Crystal, Symmetry, Case, Theory, Result
In4Al2PAs5, P3m1, -, r2SCAN, lattice constant a 4.180 Å; lattice constant c 20.67 Å
Sb3Te2, R-3m, -, r2SCAN, lattice constant a 4.225 Å; lattice constant c 31.42 Å
orthorhombic SrCuO2, -, "point defect Y_Sr, 1 in 8", r2SCAN, lattice constant a 3.549 Å; lattice constant b 16.04 Å; lattice constant c 3.942 Å; mean distance from the doped site to its 7 nearest neighbours 2.411 Å; change in volume per atom -1.550 %
Hf2S2SeTe, Pm, "Y substituting for Hf (next to 2 S, 2 Se and 2 Te), 1 in 8", r2SCAN+D3(BJ), lattice constant a 6.415 Å; lattice constant b 3.693 Å; lattice constant c 6.563 Å; mean distance from the doped site to its 6 nearest neighbours 2.837 Å; change in volume per atom 1.862 %
ScCo2Zn, "Cmcm, No. 63", -, PBEsol, lattice constant a 5.694 Å; lattice constant b 8.430 Å; lattice constant c 4.241 Å; density 7.448 g/cm³; mean distance to the nearest neighbour 2.503 Å; mean distance from Zn to its 12 nearest neighbours 2.631 Å
Ga2Al5N7, "Imm2, No. 44", "point defect As_N (site 1 of 4), 7.14% As", r2SCAN, lattice constant a 3.186 Å; lattice constant b 22.34 Å; lattice constant c 4.458 Å; mean distance from the doped site to its 4 nearest neighbours 2.261 Å; change in volume per atom 5.991 %
Gd3AlO, "C222, No. 21", -, PBEsol, lattice constant a 6.683 Å; lattice constant b 6.686 Å; lattice constant c 4.725 Å
Cd3Hg2Zn2S7, "Cm, No. 8", -, r2SCAN, lattice constant a 7.017 Å; lattice constant b 4.052 Å; lattice constant c 23.59 Å